HSE predicts that trigonal ScAlWO₆ [P-31c, no. 163] has a crystallographic density Dx of 6.250 g/cm^3, an average nearest-neighbour interatomic distance of 1.936 Å, an a-axis lattice constant of 5.042 Å, a unit-cell parameter c of 8.492 Å and a mean bond length between the Al site and its 6 nearest neighbours of 1.964 Å. GGA-PBEsol gives CsAg2ScP2O8 [P-3m1] (on the lattice of CsK2ScP2O8) a theoretical electronic band gap of 2.13 eV.